## Ti7Ge (Pmmn, No. 59)
r2SCAN meta-GGA results
remark: the magnetic order is undecided
largest local moment: 0.62 μ_B
magnetization: 0.00 T
magnitude of the spin polarisation of the Fermi-level density of states: 0.00 %